We ran HSE06 hybrid DFT on RbFeS2 (C2/c) and found that its net spin moment is 0.00 Bohr magnetons per atom. When Ti3Zn (Pm-3n) is calculated with DFT (PBEsol), the bulk elastic modulus is 123 GPa. When Sc2Sn (P63/mmc) is calculated with HSE06 hybrid DFT, the volume per atom is 22.5 Å3/atom. When TiPt2Ag (I4/mmm) is calculated with PET-OMat-S (machine-learned potential) (remark: without LO-TO splitting), the highest-frequency Γ mode without LO–TO splitting is 224 cm^-1. We ran DFT (PBEsol) on Lu2NiZnSi2 (Pmm2) (remark: doubtful: it relaxed to a cell whose proportions differ from the given one's by over 8%) and found that its volume per atom is 16.9 Å3/atom. We ran r²SCAN+D3(BJ) on LiNbO3-type ZnGeO3 (R3c) and found that its formation energy from the elements is -1.77 eV/atom. When Rb<sub>2</sub>PdClF<sub>2</sub>Br (Amm2) is calculated with DFT-LDA (remark: doubtful), the hole eff. mass (directional harmonic avg.) is 1.420 m_0. When SrCuInS<sub>3</sub> (Cmcm) is calculated with M05-2X, the theoretical E<sub>gap</sub> is 4.33 eV. We ran TM on Mn<sub>3</sub>MoRu<sub>2</sub> (P4/mmm) (remark: doubtful) and found that its formation energy from the elements is 0.07 eV/atom. We ran r²SCANh on CdMg<sub>5</sub>S<sub>4</sub>Te<sub>2</sub> (P3m1) and found that its theoretical E<sub>g</sub> (direct) is 2.133 eV. When Ba<sub>3</sub>Sr<sub>3</sub>AsP<sub>2</sub>Br<sub>3</sub> (Cm) is calculated with PBEsol+D3(BJ), the formation energy from the elements is -1.88 eV/atom. We ran DFT (PBEsol) on Ac<sub>4</sub>Se<sub>3</sub>STe<sub>2</sub> (Cm) and found that its theoretical E<sub>g</sub> (direct) is 2.213 eV. We ran HSE06 hybrid DFT on Al<sub>3</sub>GaC<sub>2</sub>O<sub>2</sub> (Fmm2) (+1.6% uniaxial strain along [010]) and found that its volume per atom is 11.4 Å3/atom. We ran PBEsol+DMFT on Sr2Ru4Si3Ge (Amm2) (at 2.5 GPa) and found that its max. long-lived d moment (PM state) is 0.053 μ_B, its maximum equal-time d-shell moment is 1.401 μ_B and its quasiparticle mass enhancement factor m*/m<sub>b</sub> is 1.093. When In3AlPNSb2 (Pm) is calculated with DFT (PBEsol), the volume per atom is 24.6 Å3/atom. We ran DFT (PBEsol) on NaHTe (C2) and found that its density is 2.747 g/cm^3, its ⟨d<sub>NN</sub>⟩ is 2.170 Å, its lattice constant a is 6.682 Å, its unit-cell edge length b is 6.737 Å, its unit-cell parameter c is 8.146 Å and its ∠(a, c) of the conventional cell is 91.34 °. We ran PET-OMAD-S (machine-learned potential) on BaMgTe2 (Pnma) and found that its volume per atom is 35.6 Å3/atom. When MnZn<sub>3</sub>N (P4/mmm) is calculated with r2SCAN meta-GGA, the D(E) averaged from about 0.4 eV below to about 0.4 eV above E<sub>F</sub> is 0.334 states/eV per atom, the DOS spin polarization near E<sub>F</sub> is -8.04 %, the max. Γ phonon freq. (computed cell) is 618.0 cm^-1 and the maximum spin magnetic moment on a single atom is 3.319 μ_B. We ran MACE-MPA-0 (machine-learned potential) on Mg5TiSn2 (C222) and found that its bulk elastic modulus is 52 GPa. When BaCu<sub>3</sub>O<sub>4</sub> (Cmmm) (+3% biaxial strain in the (010) plane, other dimensions held) is calculated with DFT (PBEsol), the net spin moment is 0.06 Bohr magnetons per atom. When HfCuNiAl (F-43m) is calculated with DFT-LDA, the formation energy from the elements is -0.53 eV/atom. We ran r2SCAN meta-GGA on Ga2Al3P4As (Imm2) and found that its lattice constant a is 3.896 Å, its unit-cell edge length b is 3.896 Å, its unit-cell parameter c is 27.52 Å, its density is 3.333 g/cm^3, its ⟨d<sub>NN</sub>⟩ is 2.379 Å and its minimum first-shell distance around As is 2.431 Å. When Cd<sub>2</sub>Hg<sub>2</sub>ZnS<sub>5</sub> (Cm) is calculated with PET-MAD-S 1.6 (machine-learned potential) (remark: without LO-TO splitting), the highest-frequency Γ mode without LO–TO splitting is 310 cm^-1. When HfTa<sub>2</sub>S<sub>5</sub>Se (P3m1) is calculated with rVV10, the volume per atom is 21.3 Å3/atom.